Relaxed structures from a DFT study of Te on Sb's site at the Ga core of the 90° Shockley partial in GaSb (F-43m)

They can include metastable forms and reference structures, such as a clean host or a free molecule. Learned potentials proposed many of the starting structures, and made any amorphous part.

The defect in the dipole's cell (Ga288Sb287Te, charge +1), relaxed in r2SCAN:
576
Lattice="21.2393 -21.3152 0.0118 23.7565 21.3152 -0.032 0 0 17.3492" pbc="T T T"
Sb 22.12 -18.207 0.013
Ga 24.595 -17.308 0.011
Sb 24.487 -14.652 0.008
Sb 16.974 -14.638 0.01
Ga 19.484 -13.75 0.013
Ga 26.951 -13.718 0.002
Sb 11.882 -11.099 0.021
Sb 19.444 -11.087 0.009
Sb 26.918 -11.077 -0.001
Ga 21.953 -10.207 0.006
Sb 29.425 -7.564 -0.006
Sb 21.984 -7.547 0.007
Ga 16.982 -6.653 0
Ga 24.492 -6.657 0.002
Ga 31.916 -6.703 0.016
Ga 9.303 -6.627 0.017
Sb 31.966 -4.053 0.015
Sb 9.207 -3.962 0.019
Sb 17.107 -3.99 -0.005
Sb 24.611 -3.996 0.002
Ga 4.146 -3.104 0.018
Ga 19.659 -3.115 0
Ga 27.121 -3.098 -0.006
Sb 20.02 -0.467 0
Ga 1.227 0.45 0.035
Sb 22.858 3.103 -0.003
Sb 38.351 3.062 0.005
Te 15.511 3.26 -0.005
Ga 25.384 4.014 -0.004
Ga 40.848 4.018 -0.01
Ga 18.077 4.093 0.004
Sb 33.098 6.603 0.023
Sb 18.062 6.717 0.005
Sb 25.502 6.669 -0.002
Ga 28.026 7.549 0.002
Ga 35.629 7.521 -0.006
Ga 20.564 7.569 -0.003
Sb 13.124 10.189 -0.017
Sb 20.574 10.215 0.002
Sb 28.064 10.212 -0.001
Ga 15.608 11.051 0.025
Ga 23.064 11.11 -0.007
Ga 30.582 11.096 0.012
Sb 23.023 13.765 -0.01
Sb 30.554 13.765 -0.004
Ga 18.055 14.576 -0.015
Ga 25.515 14.656 -0.012
Sb 25.408 17.313 -0.019
Ga 20.403 18.183 -0.016
Sb 3.769 -0.449 0.1
Ga 8.592 0.427 0.079
Ga 33.074 3.91 0.07
Sb 15.583 13.685 0.067
Ga 34.465 -3.262 0.189
Ga 14.898 0.602 0.338
Sb 34.985 -0.683 0.696
Ga 12.611 0.668 1.354
Sb 37.624 -0.656 1.919
Sb 13.225 -3.869 2.001
Sb 11.86 3.157 2.013
Sb 30.623 -11.095 2.144
Ga 13.172 -6.559 2.094
Ga 15.853 -3.057 2.138
Sb 31.103 -0.5 2.122
Ga 26.282 0.46 2.093
Ga 42.512 0.472 2.14
Ga 7.027 4.056 2.122
Ga 9.407 7.596 2.099
Ga 24.121 18.195 2.148
Sb 18.389 -18.192 2.179
Ga 20.879 -17.293 2.182
Sb 20.752 -14.641 2.177
Sb 28.185 -14.622 2.153
Ga 15.658 -13.797 2.18
Ga 23.244 -13.755 2.174
Sb 15.651 -11.108 2.171
Sb 23.2 -11.1 2.171
Ga 33.122 -10.285 2.161
Ga 10.623 -10.166 2.193
Ga 18.175 -10.21 2.18
Ga 25.689 -10.203 2.171
Sb 33.113 -7.661 2.165
Sb 25.714 -7.552 2.17
Sb 10.633 -7.469 2.18
Sb 18.212 -7.536 2.187
Ga 20.74 -6.661 2.178
Ga 28.207 -6.674 2.161
Sb 5.453 -3.97 2.195
Sb 20.867 -3.997 2.185
Sb 28.302 -4.018 2.163
Ga 38.004 -3.271 2.168
Ga 30.797 -3.157 2.187
Ga 23.394 -3.096 2.168
Ga 7.96 -3.025 2.23
Sb 16.419 -0.435 2.243
Sb 23.731 -0.446 2.152
Ga 18.912 0.435 2.197
Sb 4.594 3.099 2.17
Sb 19.148 3.093 2.188
Sb 26.637 3.106 2.152
Ga 36.936 3.859 2.167
Ga 21.65 4.008 2.164
Ga 29.209 3.968 2.16
Ga 14.247 4.168 2.222
Sb 29.297 6.642 2.162
Sb 36.885 6.568 2.156
Sb 21.767 6.661 2.169
Sb 14.362 6.771 2.158
Ga 31.842 7.504 2.206
Ga 16.857 7.575 2.188
Ga 24.267 7.566 2.166
Sb 16.855 10.203 2.19
Sb 24.305 10.224 2.166
Sb 31.869 10.199 2.179
Ga 19.334 11.092 2.172
Ga 26.811 11.117 2.165
Sb 19.291 13.737 2.169
Sb 26.787 13.779 2.161
Ga 21.765 14.638 2.161
Ga 29.295 14.681 2.167
Sb 21.653 17.289 2.15
Sb 23.773 20.853 2.159
Ga 35.587 -6.814 2.277
Ga 5.079 0.456 2.251
Sb 34.288 3.009 2.292
Sb 35.56 -4.184 2.377
Sb 7.671 -0.362 2.415
Ga 33.549 0.444 2.612
Sb 12.67 -0.386 3.872
Ga 12.073 -2.987 4.222
Sb 41.227 -0.464 4.245
Ga 29.872 0.447 4.242
Ga 38.653 0.451 4.202
Ga 10.668 4.114 4.237
Sb 10.654 6.74 4.248
Sb 22.129 -18.203 4.35
Sb 16.971 -14.652 4.343
Sb 24.48 -14.656 4.343
Ga 19.482 -13.761 4.344
Ga 26.956 -13.766 4.338
Sb 19.447 -11.1 4.342
Sb 26.905 -11.121 4.335
Ga 29.385 -10.251 4.32
Ga 14.394 -10.162 4.329
Ga 21.955 -10.216 4.34
Sb 21.989 -7.557 4.339
Sb 29.379 -7.62 4.33
Sb 14.41 -7.468 4.302
Ga 31.879 -6.85 4.334
Ga 24.49 -6.658 4.336
Sb 31.88 -4.234 4.331
Sb 24.609 -4.002 4.332
Ga 19.62 -3.088 4.347
Ga 27.113 -3.108 4.328
Sb 27.384 -0.454 4.303
Ga 1.247 0.46 4.328
Sb 15.459 3.08 4.294
Sb 22.865 3.105 4.332
Sb 38.32 3.095 4.32
Sb 8.206 3.223 4.322
Ga 17.934 3.998 4.347
Ga 25.394 4.009 4.321
Ga 40.844 4.004 4.308
Sb 18.043 6.647 4.349
Sb 25.517 6.672 4.328
Ga 20.533 7.54 4.337
Ga 35.63 7.506 4.336
Ga 13.126 7.597 4.339
Ga 28.041 7.563 4.326
Sb 13.121 10.219 4.337
Sb 20.563 10.189 4.335
Sb 28.089 10.235 4.327
Ga 23.049 11.096 4.335
Ga 30.612 11.143 4.337
Sb 23.012 13.751 4.33
Sb 30.62 13.832 4.328
Ga 18.054 14.598 4.348
Ga 25.502 14.643 4.326
Sb 25.385 17.297 4.319
Ga 20.41 18.201 4.314
Ga 24.604 -17.304 4.351
Sb 11.882 -11.109 4.355
Ga 16.955 -6.61 4.351
Ga 9.387 -6.503 4.358
Sb 39.218 -4.071 4.362
Sb 17.044 -3.934 4.362
Sb 9.409 -3.792 4.358
Ga 4.114 -3.117 4.351
Sb 3.755 -0.459 4.352
Sb 19.99 -0.441 4.424
Ga 15.155 0.407 4.394
Ga 22.541 0.454 4.357
Sb 30.434 3.062 4.358
Sb 33.092 6.592 4.406
Ga 15.619 11.036 4.37
Sb 15.603 13.661 4.408
Ga 34.289 -3.289 4.543
Ga 33.057 3.897 4.467
Ga 8.785 0.655 4.688
Sb 33.801 -0.696 5.067
Ga 11.066 0.647 5.692
Sb 31.15 -0.672 6.262
Sb 37.666 -0.504 6.434
Ga 42.492 0.457 6.42
Sb 11.82 3.133 6.373
Ga 9.425 7.575 6.442
Sb 18.362 -18.204 6.513
Ga 20.86 -17.307 6.518
Sb 20.74 -14.65 6.518
Sb 28.187 -14.614 6.52
Ga 23.235 -13.767 6.515
Ga 15.705 -13.744 6.51
Sb 15.675 -11.073 6.494
Sb 23.189 -11.111 6.513
Sb 30.63 -11.105 6.485
Ga 33.116 -10.255 6.519
Ga 10.623 -10.171 6.523
Ga 18.195 -10.196 6.507
Ga 25.678 -10.22 6.503
Sb 25.696 -7.571 6.507
Sb 33.11 -7.63 6.528
Sb 10.633 -7.475 6.522
Sb 18.229 -7.533 6.502
Ga 20.753 -6.658 6.505
Ga 28.188 -6.711 6.501
Ga 13.167 -6.557 6.491
Sb 28.252 -4.068 6.504
Sb 5.428 -4.005 6.509
Sb 20.877 -4 6.501
Sb 13.214 -3.864 6.48
Ga 30.742 -3.274 6.48
Ga 37.962 -3.169 6.51
Ga 7.921 -3.052 6.507
Ga 23.404 -3.1 6.502
Sb 23.752 -0.452 6.515
Ga 26.259 0.479 6.493
Sb 4.598 3.113 6.509
Sb 19.13 3.089 6.513
Sb 26.614 3.122 6.502
Ga 14.299 4.007 6.466
Ga 21.64 3.992 6.499
Ga 29.166 4.006 6.495
Ga 37.041 3.988 6.527
Ga 7.043 4.067 6.52
Sb 14.333 6.654 6.483
Sb 21.761 6.651 6.504
Sb 29.281 6.669 6.505
Sb 36.951 6.656 6.502
Ga 16.817 7.532 6.515
Ga 31.818 7.544 6.541
Ga 24.264 7.55 6.497
Sb 16.844 10.171 6.534
Sb 24.303 10.209 6.499
Sb 31.86 10.224 6.515
Ga 19.328 11.062 6.504
Ga 26.808 11.097 6.497
Sb 19.3 13.706 6.5
Sb 26.776 13.758 6.492
Ga 21.764 14.645 6.496
Ga 29.281 14.652 6.491
Sb 21.657 17.302 6.488
Ga 24.128 18.207 6.487
Sb 23.801 20.869 6.464
Ga 35.595 -6.802 6.581
Sb 35.567 -4.173 6.649
Ga 15.807 -3.012 6.556
Sb 7.333 -0.437 6.612
Ga 18.676 0.449 6.582
Ga 4.854 0.452 6.558
Sb 34.52 3.061 6.637
Sb 16.074 -0.353 6.742
Ga 35.238 0.489 6.946
Sb 11.069 -0.418 8.199
Ga 30.136 0.45 8.544
Sb 14.443 -7.517 8.638
Ga 11.708 -3.01 8.55
Sb 27.549 -0.456 8.595
Sb 41.386 -0.467 8.626
Ga 38.903 0.436 8.553
Sb 30.469 3.092 8.636
Ga 10.684 4.087 8.559
Sb 10.647 6.712 8.606
Ga 13.128 7.557 8.646
Sb 22.123 -18.206 8.687
Ga 24.599 -17.308 8.686
Sb 24.489 -14.652 8.683
Sb 16.974 -14.637 8.685
Ga 19.484 -13.748 8.688
Ga 26.955 -13.72 8.677
Sb 11.881 -11.098 8.695
Sb 19.443 -11.085 8.684
Sb 26.92 -11.078 8.674
Ga 14.405 -10.196 8.667
Ga 21.952 -10.205 8.681
Ga 29.411 -10.211 8.654
Sb 29.426 -7.566 8.669
Sb 21.983 -7.544 8.682
Ga 24.49 -6.655 8.677
Ga 31.918 -6.707 8.69
Ga 9.303 -6.624 8.691
Ga 16.981 -6.649 8.675
Sb 31.966 -4.056 8.69
Sb 39.208 -4.1 8.654
Sb 9.21 -3.96 8.692
Sb 17.103 -3.987 8.67
Sb 24.608 -3.994 8.677
Ga 4.148 -3.103 8.692
Ga 19.654 -3.109 8.675
Ga 27.119 -3.097 8.669
Sb 20.011 -0.461 8.676
Ga 1.229 0.45 8.71
Ga 22.524 0.458 8.658
Sb 8.269 3.105 8.658
Sb 22.856 3.104 8.672
Sb 38.351 3.063 8.68
Sb 15.521 3.23 8.672
Ga 33.072 3.91 8.744
Ga 25.38 4.013 8.671
Ga 40.848 4.018 8.665
Ga 17.996 4.06 8.676
Sb 33.097 6.603 8.698
Sb 18.07 6.691 8.679
Sb 25.501 6.669 8.673
Ga 28.024 7.549 8.677
Ga 35.628 7.522 8.669
Ga 20.554 7.571 8.672
Sb 13.126 10.182 8.656
Sb 20.577 10.215 8.676
Sb 28.064 10.212 8.673
Ga 15.608 11.05 8.7
Ga 23.064 11.112 8.667
Ga 30.581 11.097 8.687
Sb 15.583 13.685 8.742
Sb 23.024 13.766 8.665
Sb 30.555 13.766 8.67
Ga 18.055 14.576 8.66
Ga 25.516 14.658 8.663
Sb 25.409 17.314 8.656
Ga 20.403 18.184 8.658
Sb 3.772 -0.448 8.774
Ga 8.599 0.427 8.75
Ga 34.465 -3.262 8.863
Ga 14.946 0.672 9.015
Sb 34.985 -0.683 9.37
Ga 12.657 0.657 10.007
Sb 37.624 -0.656 10.593
Sb 13.225 -3.865 10.675
Sb 11.879 3.148 10.696
Sb 28.189 -14.624 10.828
Ga 23.245 -13.755 10.847
Sb 15.651 -11.107 10.846
Sb 23.2 -11.1 10.845
Sb 30.626 -11.101 10.819
Ga 33.125 -10.29 10.833
Ga 25.689 -10.203 10.845
Sb 33.114 -7.664 10.84
Sb 25.714 -7.552 10.843
Ga 28.208 -6.674 10.835
Ga 13.172 -6.554 10.768
Sb 28.302 -4.018 10.836
Ga 38.004 -3.271 10.842
Ga 15.853 -3.051 10.816
Ga 23.391 -3.094 10.843
Sb 31.103 -0.5 10.795
Sb 23.727 -0.444 10.826
Ga 26.279 0.461 10.768
Ga 42.513 0.473 10.814
Sb 4.598 3.1 10.845
Sb 19.153 3.101 10.843
Sb 26.633 3.107 10.829
Ga 36.935 3.859 10.842
Ga 21.648 4.005 10.843
Ga 29.205 3.968 10.836
Ga 7.033 4.053 10.795
Ga 14.283 4.15 10.8
Sb 29.296 6.642 10.837
Sb 36.885 6.568 10.831
Sb 21.767 6.659 10.84
Sb 14.355 6.757 10.839
Ga 9.415 7.588 10.769
Ga 16.847 7.569 10.843
Ga 24.265 7.566 10.841
Sb 24.306 10.224 10.839
Ga 19.333 11.092 10.844
Ga 26.811 11.117 10.839
Sb 19.292 13.737 10.844
Sb 26.788 13.779 10.835
Ga 21.765 14.638 10.835
Ga 29.296 14.681 10.841
Sb 21.653 17.29 10.825
Ga 24.122 18.195 10.822
Sb 23.775 20.853 10.834
Sb 18.39 -18.192 10.853
Ga 20.88 -17.292 10.856
Sb 20.753 -14.64 10.851
Ga 15.658 -13.795 10.854
Ga 10.623 -10.165 10.868
Ga 18.174 -10.206 10.856
Sb 10.634 -7.468 10.854
Sb 18.21 -7.532 10.863
Ga 20.739 -6.658 10.853
Sb 5.455 -3.969 10.87
Sb 20.863 -3.994 10.859
Ga 30.796 -3.158 10.861
Ga 7.962 -3.025 10.904
Sb 16.415 -0.435 10.913
Ga 18.905 0.446 10.876
Ga 5.083 0.456 10.925
Ga 31.841 7.504 10.88
Sb 16.856 10.198 10.862
Sb 31.868 10.199 10.853
Ga 35.587 -6.814 10.951
Sb 34.287 3.009 10.966
Sb 35.56 -4.185 11.051
Sb 7.674 -0.362 11.087
Ga 33.548 0.443 11.286
Sb 12.664 -0.388 12.538
Ga 12.074 -2.985 12.898
Sb 41.227 -0.464 12.919
Ga 29.872 0.447 12.915
Ga 38.653 0.452 12.876
Sb 15.455 3.084 12.934
Ga 10.676 4.104 12.891
Sb 10.654 6.731 12.925
Sb 22.129 -18.203 13.024
Ga 24.604 -17.304 13.025
Sb 16.971 -14.652 13.017
Sb 24.48 -14.656 13.017
Ga 19.482 -13.761 13.018
Ga 26.956 -13.766 13.009
Sb 11.882 -11.109 13.029
Sb 19.447 -11.1 13.016
Sb 26.905 -11.122 13.009
Ga 29.385 -10.252 12.991
Ga 14.394 -10.162 13.004
Ga 21.955 -10.216 13.014
Sb 21.989 -7.557 13.013
Sb 29.38 -7.621 13.003
Sb 14.409 -7.467 12.977
Ga 31.879 -6.851 13.007
Ga 24.49 -6.658 13.01
Ga 16.954 -6.607 13.031
Ga 9.387 -6.504 13.032
Sb 31.881 -4.235 13.004
Sb 39.218 -4.071 13.037
Sb 24.609 -4.002 13.005
Sb 17.042 -3.93 13.042
Sb 9.41 -3.793 13.033
Ga 4.114 -3.117 13.025
Ga 19.619 -3.088 13.025
Ga 27.113 -3.108 13.001
Sb 3.757 -0.458 13.027
Sb 27.384 -0.454 12.977
Ga 1.248 0.46 13.003
Ga 22.542 0.454 13.035
Sb 22.864 3.106 13.01
Sb 30.434 3.062 13.032
Sb 38.32 3.095 12.994
Sb 8.209 3.225 13.001
Ga 17.931 3.998 12.998
Ga 25.393 4.009 13.001
Ga 40.844 4.004 12.981
Sb 18.042 6.646 13.008
Sb 25.516 6.672 13.002
Ga 20.532 7.54 13.005
Ga 35.63 7.506 13.01
Ga 13.121 7.6 12.999
Ga 28.041 7.563 13.001
Sb 13.119 10.222 13.016
Sb 20.563 10.189 13.006
Sb 28.089 10.235 13.002
Ga 15.619 11.036 13.037
Ga 23.049 11.096 13.008
Ga 30.612 11.143 13.012
Sb 23.012 13.751 13.004
Sb 30.62 13.831 13.003
Ga 18.054 14.598 13.021
Ga 25.502 14.643 13
Sb 25.386 17.297 12.993
Ga 20.41 18.201 12.988
Sb 19.991 -0.441 13.095
Ga 15.146 0.412 13.057
Ga 33.057 3.897 13.142
Sb 33.092 6.592 13.081
Sb 15.603 13.661 13.082
Ga 34.289 -3.289 13.217
Ga 8.779 0.657 13.363
Sb 33.801 -0.696 13.741
Ga 11.063 0.629 14.362
Sb 31.15 -0.672 14.936
Ga 14.251 4.05 15.041
Sb 37.666 -0.504 15.108
Ga 42.492 0.456 15.094
Sb 11.802 3.123 15.057
Ga 9.42 7.579 15.108
Sb 23.8 20.868 15.138
Sb 18.361 -18.205 15.187
Ga 20.859 -17.308 15.191
Sb 20.739 -14.651 15.191
Sb 28.184 -14.613 15.194
Ga 23.235 -13.768 15.189
Ga 15.706 -13.745 15.185
Sb 15.675 -11.074 15.168
Sb 23.189 -11.112 15.186
Sb 30.628 -11.102 15.158
Ga 33.113 -10.251 15.193
Ga 10.624 -10.172 15.197
Ga 18.196 -10.199 15.182
Ga 25.677 -10.22 15.176
Sb 25.696 -7.571 15.18
Sb 33.108 -7.626 15.204
Sb 10.633 -7.475 15.197
Sb 18.23 -7.535 15.177
Ga 20.754 -6.661 15.18
Ga 28.189 -6.711 15.174
Ga 13.168 -6.56 15.167
Sb 28.252 -4.068 15.177
Sb 5.427 -4.006 15.184
Sb 20.88 -4.002 15.175
Sb 13.211 -3.866 15.156
Ga 30.742 -3.273 15.153
Ga 37.962 -3.169 15.184
Ga 7.921 -3.054 15.181
Ga 23.407 -3.102 15.177
Ga 15.803 -3.014 15.24
Sb 23.756 -0.454 15.189
Ga 4.852 0.451 15.234
Ga 26.263 0.478 15.168
Sb 4.594 3.113 15.184
Sb 19.122 3.084 15.17
Sb 26.618 3.121 15.178
Ga 21.64 3.995 15.179
Ga 29.169 4.006 15.171
Ga 37.041 3.988 15.201
Ga 7.038 4.069 15.193
Sb 14.335 6.681 15.163
Sb 21.76 6.653 15.174
Sb 29.282 6.669 15.18
Sb 36.952 6.656 15.177
Ga 16.827 7.54 15.17
Ga 31.819 7.544 15.216
Ga 24.266 7.55 15.172
Sb 16.844 10.177 15.205
Sb 24.302 10.209 15.173
Sb 31.86 10.224 15.19
Ga 19.329 11.063 15.176
Ga 26.808 11.097 15.172
Sb 19.3 13.707 15.175
Sb 26.775 13.758 15.167
Ga 21.764 14.645 15.17
Ga 29.281 14.651 15.165
Sb 21.656 17.302 15.163
Ga 24.128 18.207 15.161
Ga 35.595 -6.802 15.255
Sb 35.567 -4.172 15.323
Sb 7.332 -0.438 15.288
Ga 18.686 0.441 15.259
Sb 34.521 3.061 15.311
Sb 16.078 -0.343 15.405
Ga 35.239 0.489 15.62
Sb 11.062 -0.425 16.876
Ga 11.707 -3.019 17.229
Ga 30.139 0.45 17.218
Ga 38.903 0.435 17.228
Ga 10.669 4.105 17.228
Ga 14.406 -10.198 17.342
Ga 29.408 -10.208 17.327
Sb 14.444 -7.52 17.313
Sb 39.208 -4.1 17.329
Sb 27.552 -0.457 17.27
Sb 41.386 -0.467 17.301
Ga 22.533 0.455 17.333
Sb 8.262 3.106 17.333
Sb 30.473 3.092 17.311
Sb 10.636 6.725 17.28
Ga 13.116 7.565 17.324
